Simulation summary

| compound | symmetry | case | functional | remark | result |
|---|---|---|---|---|---|
| Li2HgBr4 | I-42m | Hg_{Li}^×, 35-atom supercell | r2SCAN+D4 | - | total magnetization of the cell 1 μB; maximum site-projected spin moment 0.354 μB |
| In4Ga4Se7Te | P1 | neutral Ga vacancy (site 2 of 4), 32-atom cell | MS-PBEl | - | total magnetization of the cell 1.001 μB; maximum site-projected spin moment 0.117 μB |
| B3 LiCl | - | Pb_{Li}, on 1 of 27 sublattice sites | SCAN+rVV10 | - | total magnetization of the cell 1 μB; maximum site-projected spin moment 0.303 μB |
| Mg2V2O7 | C2/c | neutral V vacancy, 44-atom cell | DFT (r2SCAN) | - | total magnetization of the cell 1 μB; maximum site-projected spin moment 0.349 μB |
| scheelite-type YVO4 | - | Ni_{V}, 25% Ni-doped | DFT (LDA) | - | total magnetization of the cell 5 μB; maximum site-projected spin moment 1.938 μB |
| AgBSe2 | P1 | Sb_{Se} (site 2 of 4), on 1 of 16 sublattice sites | DFT (r2SCAN) | - | total magnetization of the cell 0.999 μB |
| Zr2MoCu | Fm-3m | vanadium substitutional on Mo, on 1 of 8 sublattice sites | DFT (r2SCAN) | doubtful | total magnetization of the cell 2.461 μB |
| stannite-type Cu2ZnSnSe4 | - | Cr_{Cu}, on 1 of 8 sublattice sites | DFT (PBEsol) | doubtful: the moment doesn't fit the electron count, so bands are partly filled on this k-mesh | total magnetization of the cell 4.462 μB; maximum site-projected spin moment 3.521 μB |
| BaNiO3 | P63mc | Al_{Ni}, on 1 of 6 sublattice sites | GAM | - | total magnetization of the cell 0.989 μB; maximum site-projected spin moment 0.089 μB |
| NaCr3O8 | C2/m | P_{O} (site 3 of 3), on 1 of 24 sublattice sites | DFT (LDA) | doubtful | total magnetization of the cell 8 μB; maximum site-projected spin moment 2.715 μB |
| CaMgSc4O8 | R3m | Ag_{Ca}, on 1 of 4 sublattice sites | r2SCAN+rVV10 | - | total magnetization of the cell 1 μB; maximum site-projected spin moment 0.453 μB |
| chalcopyrite ZnSnAs2 | - | Fe_{Zn}, on 1 of 8 sublattice sites | DFT (PBEsol) | doubtful: the moment doesn't fit the electron count, so bands are partly filled on this k-mesh | total magnetization of the cell 2.667 μB; maximum site-projected spin moment 2.129 μB |
| Na2RuF6 | P-31m | Ru_{Na}^×, 27-atom supercell | HSE03 | - | total magnetization of the cell 5 μB; maximum site-projected spin moment 1.036 μB |
| V4O3F5 | Imm2 | Zr_{V} (next to 3 F and 3 O), on 1 of 12 sublattice sites | DFT (r2SCAN) | - | total magnetization of the cell 26 μB; maximum site-projected spin moment 2.166 μB |
| scheelite-type ZrSiO4 | - | Be_{Si}, on 1 of 4 sublattice sites | DFT (r2SCAN) | - | total magnetization of the cell 2 μB; maximum site-projected spin moment 0.575 μB |
| Sc6TeO12 | R-3 | Pb_{Sc}, on 1 of 12 sublattice sites | DFT (r2SCAN) | doubtful: the cell isn't fully relaxed | total magnetization of the cell 1 μB; maximum site-projected spin moment 0.202 μB |
| CaGa2As2O7 | R32 | N_{O} (2-fold site), on 1 of 21 sublattice sites | r2SCAN+rVV10 | - | total magnetization of the cell 1 μB; maximum site-projected spin moment 0.683 μB |
| palmierite-type Sr3V2O8 | - | In_{Sr} (10-fold site), on 1 of 6 sublattice sites | r2SCAN+D3(BJ)-ATM | doubtful: the moment doesn't fit the electron count, so bands are partly filled on this k-mesh | total magnetization of the cell 0.875 μB; maximum site-projected spin moment 0.236 μB |
| MgCu2SiS3Se | Cm | Br_{S} (site 2 of 2), on 1 of 12 sublattice sites | DFT (r2SCAN) | - | total magnetization of the cell 1 μB; maximum site-projected spin moment 0.267 μB |
| CrVO4-type PVO4 | - | Va_{V}^×, 36-atom supercell | DFT (r2SCAN) | not the ground state | total magnetization of the cell 7 μB; maximum site-projected spin moment 1.623 μB |
| Mg2BeCd3Te6 | P3m1 | Sb_{Te} (site 3 of 6), 16.7% Sb-doped | DFT (PBEsol) | doubtful | total magnetization of the cell 0.126 μB; maximum site-projected spin moment 0.044 μB |
| scheelite HfGeO4 | - | Au_{Ge}, on 1 of 4 sublattice sites | DFT (r2SCAN) | - | total magnetization of the cell 1 μB; maximum site-projected spin moment 0.367 μB |
| zinc-blende CdS | F-43m | Pd_{Cd}, on 1 of 16 sublattice sites | DFT (r2SCAN) | - | total magnetization of the cell 2 μB; maximum site-projected spin moment 0.917 μB |
| PtNiCu2 | I4/mmm | Pd_{Ni}, on 1 of 8 sublattice sites | DFT (r2SCAN) | doubtful: two programs disagree under PBEsol | total magnetization of the cell 3.904 μB |